Formula & Symmetry & System & Theory & Remark & Result \\
\hline
2H-WSe$_{2}$ (space group P63/mmc) with Ru replacing 4.17% of the W atoms (6.7×10²⁰ cm⁻³) & - & bulk layered, fixed cell of the undoped crystal (r2SCAN+rVV10), periodic neutral dopants, C2v site, SOC excluded & LAK on r2SCAN+rVV10 geometries & not checked against measurements; another form is close in energy, and other methods may prefer it & mean energy of the Ru d level in the conduction band (above the valence band edge) 1.42 eV; bottom of the Ru d level in the conduction band (above the valence band edge) 1.14 eV; top of the Ru d level in the conduction band (above the valence band edge) 1.58 eV; filling of the Ru d level in the conduction band 0.0 %; share on Ru of the Ru d level in the conduction band 32 % \\
pristine Mo(110) & - & band of the C-N stretch of NH bonded to C and two Mo (mixed with the bend of CH bonded to two C and two Mo; one mode per cell) at the reacting site after the step aniline → NHPh* + H* (aniline dissociates at a bond to H), 1.1 nm² supercell & DFT-PBEsol & not checked against measurements; the product may have lower forms & infrared intensity (per cell, field normal to the surface) 0.2 km/mol \\
amorphous Ga$_{2}$O$_{3}$ & - & 108 O atoms, non-defective cell, melt-quench realization 7 & DFT (r2SCAN) & not checked against measurements; a learned potential made the glass & standard deviation over atoms of the initial-state O 1s shift 0.42 eV; lowest initial-state O 1s binding-energy shift (relative to their mean) -1.11 eV; highest initial-state O 1s binding-energy shift (relative to their mean) 0.90 eV \\
the gas-phase abstraction Ti(N(CH3)2)2Cl2 + H → Ti(N(CH3)2)2Cl + HCl & - & - & transition-state theory with Eckart tunneling on ωB97M-V//ωB97X-D3(BJ) & not checked against measurements; a lower saddle may exist & log10 of the reaction probability per collision (100 °C, high-pressure limit) -8.2; log10 of the reaction probability per collision (200 °C, high-pressure limit) -7.3; log10 of the reaction probability per collision (300 °C, high-pressure limit) -6.6; log10 of the reaction probability per collision (400 °C, high-pressure limit) -6.0 \\
amorphous In-Ga-Zn oxide (In:Ga:Zn = 2:3:1) & - & Ga atom (bonded to 5 O; to 4 O without the defect; 2.44 Å from the defect) at interstitial H (charge -1; as a hydroxyl; nearest metals Ga at 2.4 Å, Zn at 2.6 Å, In at 2.8 Å, Ga at 3.0 Å and Ga at 3.1 Å) & DFT (r2SCAN) & not checked against measurements; a learned potential made the glass; metals trap two of the electrons, and in HSE06 such forms are almost never as stable as charge +1; includes a lasting rearrangement of the glass; without the cell's charged background, about 0.2 eV higher per unit of positive charge; with the core hole its sign may differ & initial-state Ga 1s binding-energy shift (relative to its element's mean in the defect-free film) 0.01 eV; initial-state Ga 1s binding-energy shift (relative to the same atom without the defect) -0.11 eV \\
SiH2Cl2 adsorbed on Si-terminated MnP-type RhSi(011) (axes b < a < c) precovered with 4.4 PF3 per nm² & - & 1.58 nm² surface supercell & optB88-vdW//rev-vdW-DF2 & the same calculation in rev-vdW-DF2 missed its lab check on clean surfaces; an adsorbed state may be short-lived & change in adsorption energy from the clean surface (positive if weaker) 0.08 eV \\
amorphous GaZnO_x (Ga/Zn = 1/2) & - & O atom (bonded to 2 Ga and 1 Zn at 1.80 to 2.01 Å), non-defective cell, melt-quench realization 4 & DFT (r2SCAN) & such values missed their lab check; a learned potential made the glass; the sign means little, as η is near 1 & quadrupole coupling C_Q of ¹⁷O -4.72 MHz; field-gradient asymmetry η 0.90 \\
monoclinic O$_{2}$Zr & P2$_{1}$/c, no. 14 & pair made of a F dopant on an O site and a Cl dopant on an O site, charge +1, spin 1/2, on the O site with 3 Zr at a mean 2.09 Å and the O site with 3 Zr at a mean 2.09 Å, about C1 symmetry, nucleus: Zr with 5 O at 2.11 to 2.21 Å, 1 F at 2.30 Å and 1 Cl at 2.45 Å, with the most spin & DD-PBE0 on HSE06 geometries & hardly checked against measurements for such a metal; much of the isotropic part may be the PAW potential's error; the isotropic part is numerically unsure by about 3 MHz; the orbital term is left out, and may be large; the isotropic part lacks core polarization & isotropic ⁹¹Zr hyperfine coupling a 94.0 MHz \\
bilayer of GaSe-type GaInS2 (S-Ga-In-S from the bottom) on GaSe-type GaInS2 (S-In-Ga-S from the bottom) sliding from AbbA BccB to AbbA CaaC stacking & - & stacking order: bottom → top, anions: uppercase & r2SCAN+rVV10 & not checked against measurements & energy of a shear domain wall (Frenkel-Kontorova model) 0.710 eV/nm; energy of a tensile domain wall (Frenkel-Kontorova model) 1.188 eV/nm; width of a tensile domain wall (Frenkel-Kontorova model) 6.25 nm \\
SiO$_{2}$(101) (α-cristobalite, 4.9 single silanols/nm²) & - & band of the C-H stretch of CH bonded to two C and Hf (5 modes per cell) at the reacting site after the step O-Hf(C5H5)(NMe2)(OH)* + H2O → O-Hf(C5H5)(OH)2* + HNMe2 (earlier: HfCp(NMe2)3 binds at O-H and loses NMe2 as HNMe2, then H2O replaces the grafted group's NMe2 with OH, releasing HNMe2), 1.6 nm² supercell & r2SCAN+rVV10 & such values missed their lab check in r2SCAN+rVV10; the product may have lower forms & harmonic wavenumber (intensity-weighted mean) 3213 cm-1; anharmonic wavenumber (Morse estimate) 3089 cm-1; harmonic wavenumber with D in place of H 2382 cm-1 \\
lanthanum and silicon co-doped monoclinic HfO$_{2}$ (P21/c) on 12.5% and 6.25% of cation sites respectively, with 3.12% of O sites vacant for charge compensation & - & 0 GPa, Hf$_{26}$La$_{4}$Si$_{2}$O$_{62}$ quasirandom supercell, single configuration & hybrid DFT (HSE06) & not checked against measurements; the monoclinic phase is strongly distorted; a more distorted form of the stress-free monoclinic phase is lower & calculated band gap (counting any defect levels) 5.47 eV \\
polar orthorhombic (Pca21) HfO2 with Mg on 6.25% of the cation sites and Mo on 6.25% of the cation sites & - & stress-free, one quasi-random Hf28Mg2Mo2O64 cell, uniform polarization reversal with oxygen crossing the cation planes, through Pbcm & DFT (LDA) & the same calculation in r2SCAN+rVV10 missed its lab check; real films switch at far lower fields & intrinsic coercive field from the path's steepest slope (forward) 17.4 MV/cm; intrinsic coercive field from the path's steepest slope (backward) 16.4 MV/cm \\